Task: estimate the DFT (r2SCAN) result for Cr2 Ni1 S4 (C2/m).
Answer: theoretical density 4.28 g/cc and ΔE vs. competing phases 11 meV per atom

Q: What does DFT (r2SCAN) give for Al3 Ge3 Ni1 (P4/nmm)?
A: The theoretical density is 4.96 g/cc, the ΔE vs. competing phases is 209 meV per atom, the cohesive energy is 3.89 eV/atom and the DOS(EF) is 0.20 per eV per atom.